Computed values

* Pb3SnTe4 (space group Cmmm): DFT-LDA (remark: doubtful: it includes the strain energy of another functional's geometry) formation energy -0.33 eV per atom
* cubic TaCu2In (space group Fm-3m): DFT (PBEsol) formation energy 0.19 eV per atom
* rhombohedral CdAsSe3 (space group R-3): HSE06+D3(BJ) (remark: without LO-TO splitting) highest zone-center phonon 316 cm⁻¹
* monoclinic K2AuAgS2 (space group C2/m): SevenNet-l3i5 (machine-learned potential) volume 33.0 Å³ per atom
* AgAu3Br3I (space group Cm): HSE06 hybrid DFT computed smallest direct gap 3.748 eV
* monoclinic HfZrPtTe6 (space group Cm): optB88-vdW (remark: doubtful: it includes the strain energy of another functional's geometry) formation energy -0.63 eV per atom
* triclinic Sn3Pb5O12 (space group P1), +1% biaxial strain parallel to (001): DFT (PBEsol) (remark: doubtful) static dielectric constant 28.3
* rhombohedral In3Al2Sb2As3 (space group R3m), +2% [1-100] uniaxial strain: PET-MAD-S 1.6 (machine-learned potential) (remark: without LO-TO splitting) highest zone-center phonon 354 cm⁻¹
* tetragonal SrCaSb (space group I4/mmm), P = 4 GPa: LDA+SOC lowest optical phonon at the zone centre (negative if imaginary) 67.08 cm⁻¹
* tetragonal Mg3Co2Ga (space group P4/mmm): DFT (PBEsol) lowest optical phonon at the zone centre (negative if imaginary) 95.14 cm⁻¹
* orthorhombic WTiMo2Te8 (space group Pmm2): DFT-LDA (remark: doubtful: the cell's symmetry or starting geometry may have kept it from a lower structure) density of states within about 0.4 eV of the Fermi level 0.486 states/eV per atom
* orthorhombic LaSrSb2As2 (space group Amm2): HSE06 hybrid DFT (remark: doubtful) density of states within about 0.2 eV of the Fermi level 0.213 states/eV per atom